crystal  symmetry  case  expt.  method  remark  conduction-band effective mass [m0]
triclinic C₆H₅BrN₂  P-1  -  -  r²SCAN+D3(BJ)  doubtful  7.30
As2SSe2  R-3m  +1.2% uniaxial strain along [11-20]  -  vdW-DF-C09  -  0.13
Sc3O4Br  P4/mmm  -  -  r²SCAN  -  0.99
trigonal AlInP₂  P3m1  cell parameters taken from InAlAs₂  -  HSE  -  0.12
trigonal CsF₆HgIn  P312  -  -  DFT-LDA  -  0.70
tetragonal AlB₄N₅  I-4m2  -1.5% isotropic strain within the (100) plane  -  LAK  -  0.52
LaInS2  R-3m  at 1.5 GPa  -  TM  -  1.02
orthorhombic Cs₂Li₂NiPdSe₄  Pmm2  -  -  AM05+U  -  0.65
cubic AgO₆ScSr₂  Fm-3m  -  -  vdW-DF  doubtful  0.43
fcc xenon  Fm-3m  -  -  r²SCAN+D3(BJ)  -  0.40
monoclinic Ga₂SSeTe  Cm  -  -  GGA-PBEsol  -  0.14
orthorhombic AlBN₂  Pmm2  under an applied pressure of 8 GPa  -  rev-vdW-DF2  -  0.57
Ca2VO4  Pbam  spins ferromagnetic  -  rMS-RPBEl  doubtful  3.23
orthorhombic LiNOTi  Pmmn  -  -  DFT-LDA  doubtful  0.82
trigonal Mg₄O₈SiSn  P3m1  -  -  GLLB-SC  -  0.54
rhombohedral Pb₄S₂Se₃Sn  R-3m  -  -  r²SCAN+rVV10  doubtful  0.13
tetragonal calcium carbide (CaC₂)  I4/mmm  +1.5% isotropic strain within the (001) plane  -  AM05  -  0.45
rhombohedral Al₂MgO₆Si  R3  -  -  HSE  -  0.39
rhombohedral C₅Si₄Ti  R3m  +2% strain along the [1-100] axis, no transverse cell relaxation  -  GGA-PBEsol  -  0.51
tetragonal Hf₂O₈TiZr  P-42m  +1% (001) biaxial strain, out-of-plane dimension fixed  -  GGA-PBEsol  doubtful  2.62
Ga4AlAs3Sb2  Imm2  -  -  GGA-PBEsol  doubtful: the gap is so narrow that the bands may be inverted  0.02
monoclinic Cl₉Cs₄I₃Pb₄  Pm  +1% isotropic strain within the (100) plane  -  GGA-PBEsol  -  0.82
rhombohedral zinc metasilicate (ZnSiO₃)  R32  -1% isotropic strain within the (0001) plane  -  GGA-PBEsol  -  0.32
ferroelectric orthorhombic hafnium oxide  -  uniaxial strain ∥ [001]: -0.75%  -  HSE  -  1.73
MgGeO3  Pbca  -1.5% biaxial strain in the (001) plane  -  DFT-LDA  -  0.36
Rh2O3(II)-type indium oxide  -  under +1.2% shear between [001] and [010]  unstrained In2O3 (cubic, Ia-3): electron mass = 0.3 m_e  DFT-LDA  -  0.14
tetragonal AlH₅Na₂  P4/mmm  +3.6% isotropic strain within the (110) plane  -  AM05  -  0.43
orthorhombic lanthanum yttrium oxide (LaYO₃)  Imma  +1% isotropic strain within the (100) plane  -  r²SCAN  -  0.79
monoclinic Al₂Au₂S₃Se  C2  -  -  PBEsol+D3  -  0.28
triclinic C₁₄H₁₂O₈S₄  P-1  uniaxial strain ∥ [100]: +2.4%  -  r²SCAN  -  3.40
tetragonal lead molybdate (PbMoO₄)  I4₁/a  under an applied pressure of 16 GPa  -  TASK  -  0.97
Li3ClI2  Imm2  -  -  GGA-PBEsol  -  0.39